InAl2N2P (space group P3m1), neutral P vacancy, 24-atom cell, from the pure elements | r2SCAN | ΔEf 2.68 eV
AlB2P3 (space group Cmc21), neutral P-on-B antisite defect (P_B), 72-atom host supercell, chemical potentials taken from the elemental phases | LDA (remark: doubtful: it includes the strain energy of another functional's geometry) | ΔEf 2.47 eV
TiS2 (space group P-3m1), neutral S vacancy (V_S), in the sulfur-rich limit, using a cell of 27 atoms | PBE+D3(BJ) | ΔEf 2.29 eV
PtPdTe4 (space group P2/m), neutral native Pt interstitial (Pt_i), 24-atom host supercell, chemical potentials taken from the elemental phases | MACE-MPA-0 (machine-learned potential) | ΔEf 0.01 eV